Computed values

[r2SCAN meta-GGA] Ti3Al2Si4 in Amm2: G-modulus = 100 GPa, E = 239 GPa
[r2SCAN+rVV10] CsSc12As6Te9 in P-62m: bulk modulus = 33 GPa
[r2SCAN+U] V4Si4O13 in P-1: atomic volume = 11.2 A^3/atom
[r2SCAN meta-GGA] CaAu in Pnma: average energy of a set of vacancies = 1.19 eV
[r2SCAN meta-GGA] Ba3SrSi2 in P21/m, (100) surface (remark: on (100), N next to Ba and Sr, H to Ba, Si and Sr): DFT-r2SCAN reaction barrier for NH3 dissociation from the adsorbed molecular precursor = 0.50 eV, r2SCAN transition-state energy for NH3 dissociation = -0.08 eV
[r2SCAN+rVV10] LiB6C in Amm2: formation enthalpy = -0.19 eV per atom
[r2SCAN+rVV10] CsCuSnO3 in Cmcm: atomic volume = 20.2 A^3/atom
[r2SCAN+rVV10] Cs2C14Te3 in P-1: formation enthalpy = -0.20 eV per atom
[DFT (PBEsol)] Li3Ni2 in R-3m, (10-11) slab: surface energy per unit area = 0.86 J/m2
[r2SCAN+U, scaled to measurement] La2MgSnO6 in R-3: photoluminescence (PL) emission energy of divalent manganese from r2SCAN with a Hubbard U correction = 1.70 eV
[r2SCAN meta-GGA] Sr2CoGeO6 in P4/mmm, (211) slab: surface energy per unit area = 0.95 J/m2
[HSE06 hybrid DFT] ordered CsGa0.4Al0.6Te2 in I4/mcm: calculated Eg^dir = 2.17 eV
[r2SCAN meta-GGA] Ho8Ga15Sb in P-6m2, (11-20) surface: surface energy per unit area = 1.25 J/m2
[PET-MAD corrected by r2SCAN, by classical dynamics] Cu7S4 in P-43m, element: Cu, temperature: 600, vacancies: 0: logarithm of the copper tracer diffusion coefficient D* (or its upper limit) in the pristine crystal at 600 K = -5.28 log₁₀ of cm²/s, activation energy for Cu diffusion in the perfect crystal from MD with a DFT-corrected potential = 0.23 eV
[r2SCAN+rVV10] K2Mg3Cl8 in R-3m: density = 2.14 g cm⁻³, cohesive energy (E_coh) = 3.62 eV per atom
[r2SCAN+rVV10] YBi22MoAs8Te24 in Cm: atomic volume = 33.2 A^3/atom